Relaxed structures from a DFT study of these cases:
- an O vacancy with added S near the interface of amorphous HfO2 on amorphous In2O3
- an O vacancy near the interface of amorphous HfO2 on amorphous In2O3

They can include metastable forms and reference structures, such as a clean host or a free molecule. Learned potentials proposed many of the starting structures, and made any amorphous part.

A periodic cell (Hf40In52O157S, charge +4), relaxed in r2SCAN:
250
Lattice="11 0 0 0 11 0 0 0 26.2338" pbc="T T T"
O 10.913 9.505 0.008
Hf 5.465 5.551 0.276
O 9.54 7.212 0.35
Hf 7.732 8.166 0.25
O 5.851 9.506 0.262
O 10.949 4.596 0.429
O 1.071 0.867 0.535
O 3.8 6.527 0.573
In 9.838 0.23 0.666
O 7.736 0.875 0.757
In 1.735 5.747 0.753
O 2.704 3.723 0.979
O 2.806 9.74 1.107
In 0.756 2.899 1.315
In 5.717 0.39 1.373
In 4.306 8.354 1.463
O 3.78 1.327 1.571
O 6.432 7.316 1.693
O 8.641 9.386 1.702
O 9.898 2.03 1.862
In 10.684 8.4 1.917
In 7.921 2.893 2.006
O 5.552 4.675 2.049
O 1.498 7.408 2.149
In 2.12 0.212 2.426
O 6.086 2.08 2.627
In 4.171 3.135 2.651
O 1.001 4.908 2.874
O 0.142 10.307 3.021
O 8.2 4.734 3.085
O 5.537 10.218 3.216
O 1.361 2.039 3.25
In 7.374 9.191 3.307
In 6.426 5.991 3.424
O 4.201 7.566 3.465
In 10.104 5.437 3.558
In 2.322 6.554 3.844
O 10.027 7.563 3.803
In 10.294 1.521 3.88
O 8.248 2.017 4.079
O 3.495 4.566 4.144
In 6.291 1.004 4.526
O 7.091 7.606 4.526
O 2.6 10.613 4.479
O 4.296 2.026 4.618
In 1.575 3.69 4.586
O 10.432 3.535 4.769
In 4.157 9.128 4.877
O 7.758 10.445 4.935
In 0.686 9.639 4.961
In 8.209 3.677 5.378
O 6.345 5.049 5.383
O 2.141 8.158 5.398
O 9.148 5.571 5.619
O 1.307 5.66 5.573
O 10.663 0.544 5.664
In 8.874 7.598 5.664
In 4.749 3.741 5.774
In 3.119 0.938 6.083
O 6.653 2.43 6.192
O 4.995 10.723 6.208
O 1.79 2.705 6.441
O 10.264 9.008 6.472
In 8.874 10.71 6.597
O 4.516 7.944 6.675
In 10.723 4.968 6.851
In 5.954 6.382 7.056
In 2.573 6.835 7.052
O 4.114 5.235 7.213
O 7.458 7.933 7.215
O 4.147 2.355 7.445
O 9.616 3.187 7.425
In 0.253 1.691 7.468
O 1.807 0.019 7.589
In 5.94 1.408 7.85
In 5.635 9.39 7.872
O 1.492 5.2 8.135
O 7.318 10.801 8.092
O 9.995 6.489 8.18
O 9.984 0.242 8.335
In 2.87 3.708 8.371
In 0.235 9.466 8.397
O 7.241 5.249 8.565
O 1.651 7.882 8.832
In 8.222 7.217 9.048
O 4.649 0.036 9.104
O 5.742 7.768 9.182
O 1.415 2.33 9.317
In 8.618 3.477 9.291
In 2.639 0.594 9.556
O 6.603 2.464 9.559
In 0.407 6.018 9.661
O 9.519 8.887 9.687
O 4.011 4.185 10.043
In 8.593 10.847 9.976
O 10.252 4.39 10.144
In 5.999 4.579 10.089
O 1.101 10.364 10.277
O 9.268 1.839 10.643
In 5.557 0.957 10.898
In 1.738 8.585 10.894
O 6.676 10.147 10.936
In 0.29 2.853 11.092
O 7.809 7.287 11.177
In 5.818 8.162 11.192
O 3.581 1.387 11.344
O 7.652 4.293 11.379
O 0.295 7.159 11.372
O 1.569 4.782 11.544
O 5.524 6.017 11.656
O 3.421 7.561 11.716
In 3.565 5.23 11.763
In 9.528 8.257 11.87
O 9.027 10.327 12.05
In 8.3 2.647 12.455
O 6.65 1.354 12.595
O 0.959 1.562 12.728
In 7.435 5.827 12.819
O 10.25 3.631 12.915
In 0.076 5.532 12.933
O 2.641 9.477 12.947
In 3.036 2.297 13.144
O 5.787 8.847 13.233
In 7.249 10.423 13.246
O 4.295 4.008 13.335
S 2.885 7.925 13.252
O 10.998 8.902 13.329
In 10.579 10.929 13.256
O 9.3 6.689 13.403
O 9.275 1.509 13.999
O 1.663 3.798 14.239
O 7.296 3.656 14.29
O 6.037 6.18 14.507
O 3.749 1.017 14.632
Hf 0.147 2.543 14.612
O 8.772 9.291 14.716
O 0.625 6.265 14.826
Hf 5.007 7.998 14.889
In 2.349 10.475 14.884
Hf 5.452 4.178 15.028
O 0.538 0.456 15.097
Hf 10.472 8.048 15.114
O 6.979 0.323 15.197
O 1.401 8.716 15.541
Hf 8.049 2.157 15.64
Hf 2.26 5.309 15.613
O 9.769 3.541 15.688
O 4.057 9.622 15.885
O 3.64 3.827 16.005
O 3.468 6.936 15.986
O 6.539 8.453 15.982
Hf 5.068 0.564 16.225
O 5.995 2.507 16.297
O 9.166 6.392 16.264
Hf 8.195 10.009 16.542
O 9.242 0.785 16.584
O 1.005 2.323 16.6
O 5.928 5.205 16.806
Hf 7.307 6.791 16.791
O 10.179 9.279 16.903
Hf 9.487 4.623 17.339
Hf 2.374 8.383 17.297
Hf 0.177 0.664 17.427
O 1.697 4.931 17.391
O 8.149 3.117 17.53
O 6.316 10.619 17.525
O 3.761 1.068 17.633
Hf 2.667 2.957 17.729
O 1.673 10.283 17.721
O 8.036 8.284 17.915
O 0.792 7.396 18.059
Hf 6.4 3.865 18.18
O 7.804 5.499 18.411
O 4.514 3.35 18.576
O 10.683 4.383 18.835
O 8.58 10.342 18.812
Hf 10.074 8.537 18.902
O 1.587 1.526 18.959
O 10.174 1.5 19.033
O 3.292 8.932 19.058
Hf 6.676 9.58 19.182
O 5.938 7.705 19.295
Hf 3.027 0.011 19.392
Hf 1.283 5.758 19.422
O 3.212 6.232 19.526
O 2.215 3.795 19.622
O 9.114 7.186 19.993
O 5.027 10.528 19.987
Hf 0.317 2.844 20.155
O 6.184 4.422 20.179
O 10.624 9.884 20.25
Hf 9.011 0.554 20.431
Hf 7.211 6.36 20.363
Hf 4.09 7.627 20.506
O 7.258 1.75 20.562
Hf 4.181 3.554 20.563
O 0.546 7.404 20.576
O 3.77 1.587 20.757
O 7.293 10.174 21.063
O 0.392 4.859 21.18
O 2.045 10.633 21.197
O 9.655 2.421 21.347
O 8.535 5.055 21.327
Hf 5.716 0.685 21.582
O 5.525 6.7 21.564
Hf 0.931 9.026 21.775
Hf 7.523 3.423 21.859
O 3.292 4.671 21.946
Hf 9.974 6.472 21.887
O 1.177 2.39 21.976
O 2.832 7.973 22.039
O 7.863 7.516 22.06
O 5.444 2.761 22.184
O 9.393 0.065 22.373
O 10.071 8.473 22.655
O 4.313 10.863 22.738
Hf 2.554 1.003 22.82
Hf 8.118 9.514 22.913
Hf 1.405 4.384 23.021
O 6.516 4.767 23.161
O 0.712 6.409 23.182
Hf 10.299 1.706 23.305
O 6.843 0.287 23.481
O 8.299 2.757 23.54
Hf 6.56 6.776 23.482
Hf 4.501 4.364 23.615
O 6.219 8.803 23.665
O 0.883 0.504 23.799
O 3.044 2.786 23.786
O 9.259 6.242 23.944
O 1.21 8.959 23.852
O 10.853 3.575 24.01
O 4.659 6.385 24.108
Hf 2.663 7.253 24.066
O 2.586 5.184 24.451
Hf 5.064 10.261 24.565
Hf 10.502 7.839 24.739
O 8.618 8.982 24.822
O 3.187 0.423 24.86
O 3.553 8.892 24.934
O 9.402 1.042 25.017
Hf 7.477 1.725 25.107
In 9.431 4.633 25.269
O 5.52 1.125 25.549
O 5.002 3.875 25.52
O 6.948 6.528 25.504
Hf 1.81 10.104 25.543
O 1.279 7.272 25.624
In 3.561 2.255 25.86
O 7.886 3.528 26.159

A periodic cell (Hf40In52O157S, charge +4), relaxed in r2SCAN:
250
Lattice="11 0 0 0 11 0 0 0 26.2338" pbc="T T T"
Hf 7.739 8.13 0.222
Hf 5.631 5.452 0.32
O 9.545 7.173 0.295
O 5.832 9.464 0.278
O 10.968 4.562 0.405
In 1.819 5.652 0.5
O 3.918 6.396 0.504
O 1.046 0.834 0.576
In 9.826 0.223 0.664
O 7.714 0.886 0.759
O 2.69 3.658 0.995
O 2.757 9.664 1.126
In 4.272 8.263 1.324
In 5.702 0.337 1.395
In 0.723 2.892 1.408
O 3.756 1.258 1.586
O 6.51 7.157 1.598
O 8.662 9.37 1.661
O 9.881 1.98 1.934
In 10.746 8.314 1.859
In 7.894 2.843 2.022
O 1.52 7.193 2.022
O 5.579 4.591 2.105
In 2.093 0.149 2.451
O 6.064 2.009 2.658
In 4.17 3.067 2.658
O 0.929 4.717 2.911
O 8.166 4.677 3.147
O 0.168 10.181 3.054
O 1.311 1.925 3.323
In 7.487 9.249 3.323
O 5.589 10.185 3.27
In 6.295 6.053 3.434
O 4.295 7.456 3.354
In 10.097 5.378 3.552
In 2.357 6.402 3.721
O 10.069 7.497 3.743
In 10.243 1.427 3.978
O 8.209 1.964 4.082
O 3.462 4.519 4.116
O 7.136 7.624 4.459
O 2.62 10.544 4.528
In 6.292 0.96 4.584
O 4.261 2.015 4.638
In 1.559 3.579 4.615
In 4.207 9.057 4.777
O 10.392 3.407 4.916
In 0.713 9.51 4.984
O 7.85 10.436 4.984
In 8.108 3.724 5.241
O 2.212 8.013 5.183
O 6.299 5.115 5.395
O 9.193 5.516 5.604
O 1.272 5.551 5.572
In 8.902 7.531 5.599
O 10.656 0.43 5.765
In 4.74 3.738 5.769
In 3.141 0.886 6.112
O 6.622 2.495 6.185
O 5.052 10.751 6.178
O 1.759 2.625 6.49
O 10.349 8.838 6.513
O 4.556 7.974 6.62
In 8.94 10.479 6.706
In 10.735 4.737 6.815
In 2.525 6.752 6.905
O 4.032 5.233 7.137
In 5.904 6.392 7.116
O 7.557 7.964 7.16
O 4.152 2.347 7.454
In 0.234 1.564 7.566
O 9.746 3.084 7.721
O 1.846 10.973 7.66
In 5.645 9.443 7.805
In 5.975 1.478 7.885
O 7.368 10.879 8.101
In 2.772 3.631 8.302
O 1.362 5.105 8.277
O 9.57 5.878 8.303
O 10.042 0.006 8.529
O 1.593 7.726 8.475
In 0.489 9.442 8.576
O 7.03 5.239 8.684
O 4.679 0.015 9.095
In 8.083 7.226 9.071
O 5.936 7.813 9.092
O 1.407 2.215 9.357
In 8.877 4.045 9.405
In 0.201 6.428 9.47
In 2.68 0.502 9.634
O 6.494 2.39 9.699
O 9.956 8.253 9.72
O 3.951 4.418 9.878
In 8.512 0.248 9.995
In 5.928 4.382 10.217
O 1.401 10.087 10.442
O 9.278 2.151 10.61
O 10.472 4.778 10.631
In 2.837 5.807 10.837
O 6.749 10.248 10.87
In 5.507 0.945 10.954
O 3.721 7.782 10.973
In 0.317 2.832 11.109
In 5.741 8.37 11.082
O 7.75 7.422 11.224
O 3.573 1.432 11.376
O 7.658 4.46 11.424
O 1.085 6.878 11.422
O 1.908 4.127 11.834
In 9.632 8.332 11.786
In 2.082 8.759 11.866
O 9.146 10.395 11.869
O 5.51 5.904 12.015
O 6.754 1.38 12.532
In 8.311 2.77 12.519
O 0.874 1.496 12.783
In 0.199 5.418 12.787
In 7.596 6.047 12.893
S 4.224 6.164 12.904
In 2.837 2.498 13.025
O 10.239 3.621 13.035
O 6.016 8.8 13.141
O 0.249 8.944 13.131
In 7.334 10.46 13.194
O 9.535 6.806 13.279
In 10.478 10.898 13.407
O 3.305 9.212 13.481
O 4.104 4.85 13.813
O 9.226 1.509 14.034
O 7.233 3.57 14.325
O 1.655 3.739 14.394
O 8.952 9.442 14.527
O 3.746 1.206 14.556
Hf 0.112 2.534 14.681
O 6.425 6.176 14.668
O 0.79 6.309 14.661
Hf 4.787 8.286 14.705
In 2.381 10.549 14.768
Hf 10.55 7.996 15.071
O 6.953 0.348 15.155
O 0.554 0.467 15.181
Hf 5.551 4.257 15.228
Hf 2.381 5.338 15.541
O 1.331 8.808 15.564
Hf 8.043 2.145 15.708
O 9.714 3.554 15.717
O 6.472 8.553 15.803
O 3.505 7.057 15.88
O 3.698 3.795 16.049
O 4.01 9.768 15.999
Hf 5.021 0.657 16.208
O 9.157 6.455 16.171
O 6.029 2.541 16.416
Hf 8.155 9.992 16.466
O 9.236 0.755 16.6
Hf 7.217 6.848 16.613
O 0.954 2.387 16.672
O 10.075 9.152 16.819
O 5.866 5.254 16.919
Hf 9.453 4.704 17.33
O 1.79 5.012 17.347
Hf 2.359 8.469 17.258
Hf 0.172 0.727 17.47
O 6.332 10.725 17.491
O 3.708 1.117 17.626
O 8.174 3.149 17.594
Hf 2.659 3.019 17.732
O 7.904 8.334 17.808
O 1.582 10.301 17.808
O 0.797 7.432 18.025
Hf 6.431 3.871 18.268
O 7.787 5.567 18.355
O 4.519 3.374 18.611
O 10.7 4.449 18.783
O 8.598 10.334 18.787
Hf 10.048 8.582 18.851
O 1.565 1.577 18.995
O 10.137 1.561 19.049
O 3.282 8.981 19.04
Hf 6.656 9.649 19.13
O 5.91 7.793 19.306
Hf 2.999 0.06 19.394
Hf 1.289 5.809 19.374
O 3.222 6.249 19.525
O 2.199 3.847 19.626
O 9.091 7.246 19.944
O 5.012 10.61 19.957
Hf 0.289 2.904 20.157
O 6.187 4.468 20.21
O 10.609 9.919 20.225
Hf 7.202 6.423 20.304
Hf 8.991 0.583 20.426
O 7.236 1.809 20.545
O 0.53 7.431 20.539
Hf 4.082 7.675 20.465
Hf 4.147 3.602 20.576
O 3.741 1.637 20.777
O 7.277 10.229 21.037
O 0.362 4.891 21.165
O 2.02 10.682 21.199
O 8.515 5.104 21.294
O 9.624 2.463 21.359
O 5.512 6.714 21.506
Hf 5.69 0.736 21.565
Hf 0.908 9.062 21.729
Hf 9.969 6.5 21.849
Hf 7.512 3.474 21.864
O 1.153 2.43 21.975
O 3.254 4.703 21.979
O 7.843 7.552 22.035
O 2.823 8.042 21.995
O 5.425 2.802 22.187
O 9.376 0.097 22.366
O 10.06 8.499 22.622
O 4.3 10.903 22.738
Hf 2.519 1.03 22.823
Hf 8.102 9.539 22.892
Hf 1.378 4.411 23.013
O 0.745 6.458 23.131
O 6.491 4.794 23.17
Hf 10.27 1.746 23.312
Hf 6.481 6.818 23.409
O 6.829 0.326 23.489
O 8.268 2.802 23.563
Hf 4.484 4.373 23.628
O 6.196 8.845 23.635
O 0.852 0.563 23.82
O 3.023 2.801 23.8
O 1.203 9.02 23.808
O 9.324 6.247 23.906
O 10.822 3.617 23.995
O 4.578 6.417 23.964
Hf 2.649 7.293 23.985
O 2.526 5.204 24.51
Hf 5.046 10.285 24.549
Hf 10.5 7.86 24.688
O 8.612 8.987 24.792
O 3.16 0.413 24.865
O 3.55 8.887 24.939
O 9.373 1.087 25.034
Hf 7.445 1.748 25.108
In 9.413 4.672 25.284
O 6.944 6.536 25.403
O 5.001 3.849 25.514
Hf 1.788 10.087 25.548
O 5.499 1.106 25.576
O 1.294 7.34 25.579
In 3.541 2.229 25.87
O 7.821 3.601 26.197
O 10.891 9.492 26.231

A periodic cell (Hf40In52O157S, charge +4), relaxed in r2SCAN:
250
Lattice="11 0 0 0 11 0 0 0 26.2338" pbc="T T T"
O 10.885 9.494 0.005
Hf 7.728 8.147 0.215
Hf 5.584 5.477 0.317
O 9.532 7.175 0.295
O 5.836 9.478 0.266
O 10.96 4.574 0.419
In 1.802 5.673 0.522
O 3.889 6.432 0.536
O 1.049 0.829 0.576
In 9.823 0.225 0.654
O 7.711 0.887 0.757
O 2.686 3.667 0.998
O 2.769 9.656 1.135
In 5.699 0.344 1.385
In 0.726 2.892 1.398
In 4.309 8.284 1.38
O 3.751 1.26 1.585
O 6.481 7.21 1.634
O 8.652 9.365 1.666
O 9.882 1.985 1.918
In 10.715 8.318 1.87
In 7.893 2.839 2.014
O 5.562 4.602 2.095
O 1.483 7.202 2.054
In 2.094 0.138 2.454
O 6.058 2.014 2.657
In 4.162 3.065 2.657
O 0.93 4.723 2.919
O 8.153 4.668 3.147
O 0.152 10.187 3.058
O 5.559 10.158 3.244
O 1.313 1.918 3.312
In 7.447 9.192 3.306
In 6.288 6.025 3.447
O 4.274 7.439 3.396
In 10.084 5.374 3.547
In 2.344 6.395 3.736
O 10.031 7.497 3.761
In 10.247 1.409 3.951
O 8.211 1.94 4.071
O 3.463 4.497 4.126
O 7.095 7.6 4.491
O 2.601 10.516 4.526
In 6.283 0.93 4.556
O 4.249 1.975 4.64
In 1.555 3.564 4.61
In 4.186 9.032 4.82
O 10.391 3.395 4.889
O 7.819 10.403 4.95
In 0.684 9.482 4.981
In 8.109 3.684 5.247
O 2.187 8 5.214
O 6.291 5.065 5.408
O 1.285 5.533 5.583
O 9.183 5.492 5.596
In 8.858 7.502 5.63
O 10.643 0.412 5.745
In 4.731 3.688 5.777
In 3.112 0.852 6.107
O 6.608 2.439 6.175
O 5.027 10.7 6.201
O 1.754 2.604 6.484
O 10.297 8.829 6.519
O 4.524 7.916 6.662
In 8.918 10.491 6.664
In 10.741 4.739 6.799
In 2.515 6.734 6.934
In 5.883 6.317 7.141
O 4.016 5.179 7.154
O 7.494 7.854 7.201
In 0.222 1.537 7.546
O 4.133 2.303 7.479
O 1.799 10.938 7.643
O 9.74 3.06 7.65
In 5.918 1.324 7.806
In 5.64 9.33 7.865
O 7.341 10.778 8.038
In 2.751 3.6 8.313
O 1.351 5.081 8.296
O 9.567 5.876 8.284
O 9.996 0.005 8.519
O 1.527 7.71 8.474
In 0.409 9.414 8.571
O 7.055 5.099 8.701
In 8.035 7.151 9.13
O 4.612 10.893 9.071
O 5.905 7.671 9.163
O 1.377 2.188 9.342
In 8.897 4.01 9.325
In 0.185 6.396 9.502
In 2.632 0.455 9.614
O 6.531 2.153 9.641
O 9.879 8.195 9.767
O 3.982 4.38 9.885
In 8.442 0.26 9.967
In 5.932 4.091 10.127
O 1.336 10.056 10.428
O 9.258 2.166 10.582
O 10.382 4.771 10.634
O 6.767 10.12 10.702
In 5.471 0.747 10.93
In 2.921 5.802 10.864
O 3.696 7.745 10.952
In 0.292 2.837 11.091
In 5.695 8.327 11.166
O 3.572 1.375 11.327
O 7.645 7.338 11.342
O 1.115 6.821 11.428
O 7.441 4.402 11.514
O 1.891 4.091 11.756
In 9.566 8.347 11.821
In 2.039 8.73 11.845
O 9.125 10.415 11.864
O 6.782 1.289 12.413
In 8.295 2.71 12.508
O 0.891 1.534 12.774
In 0.262 5.401 12.822
In 7.74 5.924 12.92
In 2.905 2.507 12.977
O 10.188 3.654 13.034
O 0.225 8.958 13.117
O 5.893 9.101 13.13
O 4.621 4.2 13.207
S 3.807 5.601 13.253
O 4.864 6.735 13.3
O 9.602 6.8 13.264
In 7.397 10.499 13.264
In 10.518 10.922 13.364
O 3.208 9.278 13.451
O 9.257 1.49 14.034
O 7.228 3.325 14.302
O 1.646 3.848 14.329
O 8.94 9.423 14.544
O 3.755 1.238 14.554
Hf 0.134 2.582 14.653
O 6.818 5.862 14.726
O 0.778 6.357 14.69
Hf 4.708 8.419 14.667
In 2.353 10.616 14.767
Hf 10.546 8.019 15.097
O 6.968 0.365 15.192
O 0.538 0.516 15.176
Hf 5.606 4.165 15.156
Hf 2.36 5.44 15.585
O 1.308 8.871 15.578
O 9.725 3.555 15.73
O 6.428 8.454 15.715
Hf 8.074 2.131 15.752
O 3.696 3.896 15.927
O 3.464 7.162 15.916
O 3.965 9.842 16.012
Hf 5.014 0.682 16.218
O 9.236 6.487 16.232
O 6.023 2.563 16.444
Hf 8.154 9.985 16.484
O 9.253 0.729 16.628
O 0.986 2.435 16.634
Hf 7.224 6.811 16.574
O 10.069 9.161 16.845
O 5.821 5.275 16.874
Hf 9.46 4.723 17.339
Hf 2.353 8.521 17.269
O 1.816 5.043 17.404
Hf 0.191 0.777 17.458
O 6.306 10.692 17.474
O 3.716 1.169 17.629
O 8.162 3.178 17.604
Hf 2.657 3.073 17.728
O 7.856 8.342 17.781
O 1.583 10.357 17.823
O 0.814 7.463 18.048
Hf 6.404 3.931 18.234
O 7.768 5.591 18.341
O 4.494 3.44 18.594
O 10.703 4.47 18.794
O 8.58 10.332 18.797
Hf 10.047 8.593 18.861
O 1.572 1.635 18.971
O 10.146 1.57 19.051
O 3.274 9.007 19.061
Hf 6.644 9.653 19.134
O 5.898 7.811 19.346
Hf 2.999 0.098 19.398
Hf 1.295 5.833 19.398
O 2.195 3.869 19.647
O 3.23 6.255 19.577
O 9.08 7.255 19.941
O 5.01 10.648 19.946
Hf 0.286 2.926 20.165
O 6.178 4.487 20.201
O 10.598 9.932 20.236
Hf 7.19 6.436 20.309
Hf 8.989 0.593 20.424
Hf 4.078 7.697 20.493
O 7.237 1.815 20.557
Hf 4.14 3.639 20.573
O 0.52 7.452 20.56
O 3.738 1.669 20.77
O 7.263 10.238 21.043
O 0.356 4.91 21.18
O 2.012 10.709 21.194
O 8.507 5.118 21.296
O 9.621 2.477 21.357
O 5.504 6.718 21.534
Hf 5.684 0.757 21.561
Hf 0.899 9.087 21.742
Hf 7.507 3.484 21.859
Hf 9.956 6.517 21.855
O 1.147 2.449 21.983
O 3.246 4.715 21.996
O 7.838 7.564 22.036
O 2.811 8.058 22.017
O 5.419 2.822 22.186
O 9.367 0.11 22.364
O 10.051 8.515 22.631
O 4.293 10.918 22.734
Hf 2.512 1.045 22.829
Hf 8.091 9.553 22.892
Hf 1.368 4.425 23.029
O 6.494 4.797 23.183
O 0.72 6.466 23.159
Hf 10.263 1.759 23.309
Hf 6.493 6.817 23.422
O 6.821 0.33 23.492
O 8.26 2.798 23.553
Hf 4.484 4.379 23.633
O 6.192 8.845 23.643
O 0.844 0.57 23.809
O 3.019 2.81 23.811
O 1.194 9.028 23.819
O 9.29 6.263 23.91
O 10.81 3.628 24.008
O 4.588 6.416 24.004
Hf 2.648 7.301 24.001
O 2.518 5.217 24.523
Hf 5.041 10.294 24.544
Hf 10.494 7.869 24.693
O 8.606 9.001 24.798
O 3.151 0.415 24.868
O 3.548 8.898 24.931
O 9.369 1.089 25.029
Hf 7.443 1.753 25.104
In 9.405 4.692 25.295
O 6.933 6.54 25.432
O 4.99 3.862 25.525
O 5.493 1.12 25.572
O 1.293 7.362 25.594
Hf 1.793 10.079 25.562
In 3.535 2.233 25.872
O 7.83 3.592 26.192

A periodic cell (Hf40In52O157S, charge +4), relaxed in r2SCAN:
250
Lattice="11 0 0 0 11 0 0 0 26.2338" pbc="T T T"
O 10.856 9.461 0.001
Hf 7.712 8.095 0.232
Hf 5.66 5.391 0.332
O 9.521 7.129 0.279
O 5.798 9.421 0.3
O 10.955 4.532 0.417
In 1.815 5.614 0.5
O 3.935 6.337 0.482
O 1.012 0.801 0.595
In 9.792 0.196 0.682
O 7.681 0.871 0.776
O 2.676 3.626 1
O 2.729 9.648 1.127
In 4.208 8.211 1.303
In 5.676 0.296 1.422
In 0.707 2.862 1.425
O 3.736 1.232 1.609
O 6.54 7.074 1.593
O 8.646 9.343 1.657
In 10.751 8.272 1.859
O 9.858 1.953 1.954
O 1.552 7.171 2.008
In 7.87 2.821 2.052
O 5.577 4.541 2.12
In 2.078 0.12 2.473
O 6.051 1.964 2.684
In 4.164 3.031 2.688
O 0.942 4.685 2.907
O 0.18 10.121 3.062
O 8.157 4.651 3.166
O 1.296 1.896 3.334
O 4.299 7.432 3.338
In 7.484 9.232 3.331
O 5.582 10.165 3.311
In 6.291 6.021 3.443
In 10.098 5.321 3.56
In 2.358 6.374 3.724
O 10.059 7.434 3.714
In 10.229 1.419 4.004
O 8.201 1.962 4.114
O 3.472 4.496 4.132
O 7.13 7.605 4.461
In 6.293 0.939 4.613
In 1.572 3.55 4.627
O 2.636 10.531 4.555
O 4.254 1.996 4.675
In 4.217 9.03 4.784
O 10.401 3.404 4.907
In 0.737 9.497 5.002
O 7.877 10.427 4.971
O 2.237 7.992 5.183
In 8.096 3.711 5.282
O 6.293 5.094 5.402
O 1.284 5.542 5.545
O 9.189 5.494 5.628
In 8.912 7.509 5.578
O 10.673 0.409 5.773
In 4.737 3.717 5.806
In 3.14 0.872 6.157
O 6.61 2.476 6.21
O 5.067 10.763 6.245
O 1.771 2.605 6.506
O 10.359 8.806 6.492
O 4.584 7.962 6.623
In 8.956 10.44 6.706
In 10.757 4.73 6.808
In 2.543 6.723 6.907
In 5.933 6.373 7.129
O 4.058 5.217 7.178
O 7.588 7.928 7.164
O 4.155 2.352 7.518
In 0.251 1.544 7.588
O 9.765 3.059 7.692
O 1.849 10.97 7.707
In 5.95 1.38 7.862
In 5.644 9.386 7.869
O 7.37 10.812 8.076
O 1.374 5.083 8.219
O 9.648 5.855 8.347
In 2.796 3.646 8.38
O 1.629 7.723 8.462
O 10.045 10.975 8.528
O 7.095 5.161 8.62
In 0.514 9.424 8.597
In 8.144 7.191 9.057
O 5.968 7.713 9.111
O 4.634 10.95 9.12
O 1.43 2.218 9.393
In 8.973 4.019 9.395
In 0.321 6.386 9.508
In 2.668 0.5 9.714
O 6.518 2.232 9.691
O 10.021 8.216 9.712
In 8.488 0.213 9.978
O 3.992 4.439 9.968
In 5.971 4.223 10.07
O 1.384 10.072 10.49
O 9.355 2.093 10.581
O 10.543 4.74 10.652
O 6.773 10.147 10.775
In 5.482 0.807 10.971
O 3.753 7.788 11.032
In 3.048 5.817 11.132
In 5.79 8.274 11.13
In 0.385 2.816 11.165
O 7.836 7.387 11.215
O 7.66 4.362 11.32
O 3.593 1.437 11.464
O 1.156 6.837 11.455
In 9.733 8.327 11.762
O 1.982 4.095 11.907
In 2.108 8.74 11.907
O 9.155 10.364 11.877
O 5.536 6.029 12.188
In 8.346 2.652 12.43
O 6.804 1.265 12.464
In 7.873 5.911 12.732
In 0.297 5.371 12.847
O 0.91 1.522 12.869
O 10.182 3.621 13.027
O 5.945 8.951 13.149
In 2.922 2.572 13.187
O 9.685 6.809 13.245
O 0.273 8.966 13.164
In 7.396 10.43 13.242
O 3.258 6.105 13.297
In 10.521 10.915 13.357
O 3.248 9.406 13.501
S 4.797 6.276 13.569
O 9.201 1.454 14.037
O 7.248 3.37 14.156
O 1.439 3.833 14.457
O 8.92 9.396 14.606
O 3.659 1.199 14.708
Hf 0.024 2.52 14.72
O 3.88 3.944 14.684
O 7.103 5.995 14.65
O 0.788 6.364 14.736
Hf 4.691 8.572 14.732
In 2.274 10.62 14.859
Hf 5.771 4.354 14.991
Hf 10.556 8.008 15.112
O 0.429 0.447 15.229
O 6.883 0.357 15.189
Hf 2.439 5.412 15.355
O 1.302 8.843 15.607
Hf 7.973 2.139 15.698
O 9.616 3.573 15.712
O 6.412 8.529 15.792
O 3.498 7.202 15.887
O 3.919 9.875 16.137
Hf 4.971 0.734 16.273
O 5.918 2.648 16.344
O 9.307 6.549 16.302
Hf 7.255 6.877 16.536
Hf 8.121 10.022 16.5
O 9.142 0.796 16.636
O 0.853 2.315 16.715
O 5.75 5.367 16.734
O 10.125 9.356 16.92
O 2.118 4.851 17.204
Hf 9.405 4.723 17.317
Hf 2.373 8.467 17.265
Hf 0.053 0.616 17.503
O 6.29 10.737 17.521
O 8.041 3.206 17.56
O 3.668 1.178 17.715
O 7.923 8.357 17.78
O 1.605 10.32 17.827
Hf 2.469 2.917 17.862
O 0.812 7.369 18.004
Hf 6.279 3.993 18.121
O 7.689 5.616 18.275
O 4.373 3.506 18.499
O 10.757 4.449 18.679
Hf 10.03 8.561 18.848
O 8.543 10.337 18.835
O 1.459 1.537 19.068
O 10.046 1.571 19.065
O 3.228 8.943 19.09
Hf 6.614 9.644 19.149
O 5.881 7.791 19.307
Hf 2.951 0.029 19.426
Hf 1.268 5.81 19.384
O 3.206 6.186 19.575
O 2.111 3.816 19.674
O 9.057 7.21 19.928
O 4.962 10.58 19.978
O 6.139 4.443 20.125
Hf 0.192 2.904 20.191
O 10.609 9.895 20.2
Hf 7.167 6.401 20.275
Hf 8.921 0.586 20.451
Hf 4.119 3.633 20.531
O 0.503 7.405 20.529
Hf 4.056 7.645 20.483
O 7.196 1.776 20.598
O 3.728 1.656 20.722
O 0.285 4.882 21.149
O 7.218 10.215 21.063
O 1.987 10.678 21.233
O 8.46 5.087 21.274
O 9.556 2.473 21.39
O 5.491 6.665 21.488
Hf 5.631 0.735 21.568
Hf 0.881 9.04 21.731
Hf 9.915 6.489 21.848
Hf 7.462 3.46 21.872
O 1.085 2.412 21.988
O 3.204 4.662 21.967
O 7.807 7.54 22.026
O 2.792 8.03 21.998
O 5.374 2.817 22.167
O 9.347 0.083 22.375
O 10.029 8.486 22.61
O 4.251 10.918 22.759
Hf 2.46 1.027 22.855
Hf 8.059 9.529 22.902
Hf 1.332 4.401 23.016
O 0.718 6.446 23.112
O 6.456 4.781 23.171
Hf 10.215 1.742 23.34
Hf 6.442 6.804 23.398
O 6.789 0.312 23.518
O 8.21 2.78 23.573
Hf 4.445 4.356 23.617
O 6.149 8.832 23.628
O 2.979 2.788 23.81
O 1.169 9.012 23.812
O 0.805 0.565 23.861
O 9.297 6.23 23.897
O 4.529 6.407 23.915
O 10.771 3.621 24.001
Hf 2.615 7.279 23.989
O 2.491 5.186 24.504
Hf 5.012 10.271 24.559
Hf 10.469 7.847 24.685
O 8.578 8.961 24.792
O 3.123 0.401 24.883
O 3.514 8.868 24.95
O 9.33 1.084 25.06
Hf 7.399 1.742 25.132
In 9.385 4.693 25.323
O 6.911 6.52 25.383
O 4.989 3.816 25.493
O 5.465 1.075 25.605
O 1.258 7.304 25.578
Hf 1.749 10.079 25.564
In 3.528 2.211 25.885
O 7.774 3.616 26.223
